| Crystal | Space group | Case | Functional | Remark | Result |
|---|---|---|---|---|---|
| (010) Ga₂IrO₆ surface | Pnnm | 10.3 Å film | DFT-r2SCAN | - | density of states within about 0.2 eV of the Fermi energy 0.481 states/eV per atom |
| (001) CuGe₂Pd₈ surface | Immm | 11.5 Å film | DFT-PBEsol | - | density of states within about 0.2 eV of the Fermi energy 0.569 states/eV per atom |
| Au₃Pt₂ | R3̄m | - | DFT-r2SCAN | - | density of states within about 0.2 eV of the Fermi energy 0.429 states/eV per atom |
| IrNi₂Sc₄ | R3̄m | - | DFT-r2SCAN | - | density of states within about 0.2 eV of the Fermi energy 0.444 states/eV per atom |
| Cu₄RuY₅ | - | (110) thin film, about 7 Å thick | DFT-r2SCAN | - | density of states within about 0.2 eV of the Fermi energy 0.761 states/eV per atom |
| Ca₂Ga₂Sr | P4/mbm | - | DFT-PBEsol | doubtful | density of states within about 0.2 eV of the Fermi energy 0.649 states/eV per atom |
| (101) AgHf₂Zn₂ surface | P4/mbm | 10.2 Å film | DFT-PBEsol | - | density of states within about 0.2 eV of the Fermi energy 0.799 states/eV per atom |
| (100) NScTi surface | Pnma | 8.0 Å film | DFT-r2SCAN | doubtful: the cells may differ in a second way, such as a distortion that only some of them made, so their differences needn't come from the stated change | density of states within about 0.2 eV of the Fermi energy 0.847 states/eV per atom |
| Al₂C₂MoNb₃ | P3m1 | - | N12 | - | density of states within about 0.2 eV of the Fermi energy 0.409 states/eV per atom |
| NiBi | Cmcm | (100) surface, 3.7 Å film | r²SCAN+rVV10 | doubtful | density of states within about 0.2 eV of the Fermi energy 0.654 states/eV per atom |
| (100) C₂Hf₄N₃Zr surface | C2/m | 4.7 Å film | HSE12 | - | density of states within about 0.2 eV of the Fermi energy 0.439 states/eV per atom |
| GaPt₃Sc₄ | R3̄m | - | r²SCAN+SOC | - | density of states within about 0.2 eV of the Fermi energy 0.532 states/eV per atom |
| IrNi₄ | - | (100) thin film, about 8 Å thick ({310} on the underlying cubic axes), with Cu for the outermost Ni | DFT-PBEsol | - | density of states within about 0.2 eV of the Fermi energy 1.562 states/eV per atom; spin polarization P close to the Fermi level -18.20 %; largest atomic spin magnetic moment 0.620 μ_B |
| (100) Al₅NbNi₂ surface | I4/mmm | 9.8 Å film | DFT-r2SCAN | doubtful | density of states within about 0.2 eV of the Fermi energy 0.324 states/eV per atom |
| Ir2Ni5Ga | Fmmm | (110) surface, 6.3 Å film | HSE12s | - | density of states within about 0.2 eV of the Fermi energy 0.298 states/eV per atom; spin polarization P close to the Fermi level 10.43 %; largest atomic spin magnetic moment 1.336 μ_B |
| AuGaHf₄N₂ | P6̄m2 | - | DFT-HSE06 | - | density of states within about 0.2 eV of the Fermi energy 0.260 states/eV per atom |
| Ag₂Au₃ | I4/mmm | - | DFT (LDA) | doubtful | density of states within about 0.2 eV of the Fermi energy 0.307 states/eV per atom |
| Pd2InAl | - | (110) film, about 9 Å thick, with Ga for the outermost Al | DFT-r2SCAN | doubtful | density of states within about 0.2 eV of the Fermi energy 0.351 states/eV per atom |
| YMnPdSi2 | I-4m2 | - | DFT-HSE06 | - | density of states within about 0.2 eV of the Fermi energy 0.356 states/eV per atom |
| (010) Mo₂V surface | Cmcm | 19.5 Å film | vdW-DF2 | doubtful: the k-mesh, or the interpolation on it, may be too coarse | density of states within about 0.2 eV of the Fermi energy 0.759 states/eV per atom |
| (010) Sc₃SiTe₂ surface | C2/m | 18.0 Å film | SG4 | - | density of states within about 0.2 eV of the Fermi energy 0.456 states/eV per atom |
| (100) Ga₃PtSr surface | Cmcm | 6.3 Å film | DFT-r2SCAN | - | density of states within about 0.2 eV of the Fermi energy 0.443 states/eV per atom |
| (110) MnTa surface | Pm3̄m | 6.4 Å film | DFT-PBEsol | - | density of states within about 0.2 eV of the Fermi energy 1.042 states/eV per atom; spin polarization P close to the Fermi level -38.46 %; largest atomic spin magnetic moment 1.301 μ_B |
| (100) Ge₂TaTi₂ surface | P4/mbm | 10.2 Å film | DFT-r2SCAN | - | density of states within about 0.2 eV of the Fermi energy 0.777 states/eV per atom |